DFT results

compound  symmetry  case  theory  remark  result
ruthenium oxide  P4₂/mnm, no. 136  -2.25% isotropic strain within the (001) plane  r2SCAN+SOC  -  density of states N(E) averaged over approximately E_F ± 0.2 eV 0.471 states/eV per atom; total energy per atom referenced to zero strain 15.27 meV/atom; ⟨σ_∥⟩ (tension positive) -10.96 GPa
Sc₆SiGeC₂  Fm3̄m, no. 225  +0.8% isotropic strain within the (001) plane  PBEsol  -  density of states N(E) averaged over approximately E_F ± 0.2 eV 0.466 states/eV per atom; total energy per atom referenced to zero strain 1.967 meV/atom; ⟨σ_∥⟩ (tension positive) 2.267 GPa
Pd2Ni  I4/mmm  +3% uniaxial strain along [001], other dimensions held  BLYP  -  density of states N(E) averaged over approximately E_F ± 0.2 eV 1.479 states/eV per atom; average Fermi velocity 2.819 10⁵ m/s; spin polarization around the Fermi energy -70.91 %; largest local spin magnetic moment μ_spin 0.838 Bohr magnetons
HfW₂TiSi₄  Pm, no. 6  -  r2SCAN  -  density of states N(E) averaged over approximately E_F ± 0.2 eV 0.284 states/eV per atom
Sc₂LaSi₆  P6/mmm, no. 191  -  r2SCAN  doubtful  density of states N(E) averaged over approximately E_F ± 0.2 eV 0.468 states/eV per atom
Hf₂VMo₂  R3̄m, no. 166  uniaxial strain ∥ [112̄0]: +1.2%  vdW-DF3-opt2  -  density of states N(E) averaged over approximately E_F ± 0.2 eV 1.118 states/eV per atom
Ba₂SbZnN  P4/mmm, no. 123  -  BEEF-vdW  -  density of states N(E) averaged over approximately E_F ± 0.2 eV 0.559 states/eV per atom
HfTaW  Imma, no. 74  -  HSE06  -  density of states N(E) averaged over approximately E_F ± 0.2 eV 1.065 states/eV per atom
Ti₄AuInN₂  P6̄m2, no. 187  -  MGGAC  -  density of states N(E) averaged over approximately E_F ± 0.2 eV 0.514 states/eV per atom
In₂NBi  P4/nmm, no. 129  -  HSE06  -  density of states N(E) averaged over approximately E_F ± 0.2 eV 0.349 states/eV per atom
Cr2InB2  Cmmm  +1.5% uniaxial strain along [010]  r2SCAN  -  density of states N(E) averaged over approximately E_F ± 0.2 eV 0.698 states/eV per atom; total energy per atom referenced to zero strain 1.299 meV/atom; stress along the uniaxial loading direction (positive for tension) 2.566 GPa
TiNi₆Cd  P4/mmm, no. 123  -  r2SCAN  -  density of states N(E) averaged over approximately E_F ± 0.2 eV 0.683 states/eV per atom; spin polarization around the Fermi energy -76.00 %; largest local spin magnetic moment μ_spin 0.358 Bohr magnetons
MoSi  P2₁3, no. 198  at the lattice parameters of VSi  PBEsol+SOC  -  density of states N(E) averaged over approximately E_F ± 0.2 eV 0.610 states/eV per atom
InBi  P4/nmm  +2.25% shear strain between [100] and [001]  PBEsol  doubtful  density of states N(E) averaged over approximately E_F ± 0.2 eV 0.275 states/eV per atom
TaAgAl  P4/nmm, no. 129  -  optB86b-vdW  -  density of states N(E) averaged over approximately E_F ± 0.2 eV 0.487 states/eV per atom
B19 TiPt  Pmma  +2% biaxial strain in the (001) plane, other dimensions held  LDA  -  density of states N(E) averaged over approximately E_F ± 0.2 eV 1.100 states/eV per atom; average Fermi velocity 3.132 10⁵ m/s
Hf₂PdSi₂  Immm, no. 71  under 1.5 GPa  PBEsol  -  density of states N(E) averaged over approximately E_F ± 0.2 eV 0.532 states/eV per atom
SnSi₃  Cmcm, no. 63  -1% isotropic strain within the (001) plane  PBEsol  -  density of states N(E) averaged over approximately E_F ± 0.2 eV 0.168 states/eV per atom; total energy per atom referenced to zero strain 2.338 meV/atom; ⟨σ_∥⟩ (tension positive) -1.544 GPa
TaWAu₈  Cmmm, no. 65  -  PBEsol  -  density of states N(E) averaged over approximately E_F ± 0.2 eV 0.442 states/eV per atom; Voigt–Reuss–Hill shear modulus 49.10 GPa; E_Hill 135.9 GPa; Poisson's ratio (Hill) 0.384; polycrystalline longitudinal sound velocity 3.682 km s⁻¹; transverse sound velocity v_t of the polycrystalline aggregate 1.600 km s⁻¹
LaCo2BGe  I4mm  -  LDA  -  density of states N(E) averaged over approximately E_F ± 0.2 eV 0.553 states/eV per atom
Ba₂Co₂OSe₂F₂  I4/mmm, no. 139  -  r2SCAN  -  density of states N(E) averaged over approximately E_F ± 0.2 eV 0.213 states/eV per atom; spin polarization around the Fermi energy -99.75 %; largest local spin magnetic moment μ_spin 2.515 Bohr magnetons
Zr2VSi2  P4/mbm  on the lattice of Nb2VSi2  PBEsol  -  density of states N(E) averaged over approximately E_F ± 0.2 eV 0.500 states/eV per atom
Sc₂TiN₃  Immm, no. 71  -  PBEsol  -  density of states N(E) averaged over approximately E_F ± 0.2 eV 0.227 states/eV per atom; isotropically averaged Drude plasma energy 5.072 eV; direction-averaged ρλ 13.05 10⁻¹⁶ Ω m²
HfTiAu₂  P4mm, no. 99  under 10 GPa  PBEsol  -  density of states N(E) averaged over approximately E_F ± 0.2 eV 0.486 states/eV per atom; average Fermi velocity 4.548 10⁵ m/s
ScSbS  P4/nmm  -  WC  -  density of states N(E) averaged over approximately E_F ± 0.2 eV 0.407 states/eV per atom
In₃AlSb₂As₂  R3m, no. 160  -  optB86b-vdW  -  density of states N(E) averaged over approximately E_F ± 0.2 eV 0.040 states/eV per atom
RhCu₂Ga  P4/mmm, no. 123  -  SCAN  -  density of states N(E) averaged over approximately E_F ± 0.2 eV 0.212 states/eV per atom; average Fermi velocity 7.086 10⁵ m/s
Ti₂AlAg  P4/mmm, no. 123  -  MS2  -  density of states N(E) averaged over approximately E_F ± 0.2 eV 1.197 states/eV per atom; average Fermi velocity 2.959 10⁵ m/s
Pt2CuAu  I4/mmm  on the lattice of Pt2CuZn  OFR2  -  density of states N(E) averaged over approximately E_F ± 0.2 eV 1.015 states/eV per atom; average Fermi velocity 3.445 10⁵ m/s
Ta2WV  P4/mmm  -  HSE06  -  density of states N(E) averaged over approximately E_F ± 0.2 eV 0.980 states/eV per atom; average Fermi velocity 5.810 10⁵ m/s
VMnAl  I4mm, no. 107  -  HISS  -  density of states N(E) averaged over approximately E_F ± 0.2 eV 0.514 states/eV per atom; average Fermi velocity 4.541 10⁵ m/s; Voigt–Reuss–Hill shear modulus 140.8 GPa; E_Hill 341.7 GPa; elastic constant C11 393.1 GPa; elastic constant C12 128.9 GPa
Ti2AlN  R-3m  -  r2SCAN+rVV10  -  density of states N(E) averaged over approximately E_F ± 0.2 eV 0.430 states/eV per atom; average Fermi velocity 3.526 10⁵ m/s; isotropically averaged Drude plasma energy 3.782 eV; ab-plane unscreened plasma frequency 3.791 eV; c-axis unscreened plasma energy 3.763 eV; direction-averaged ρλ 14.90 10⁻¹⁶ Ω m²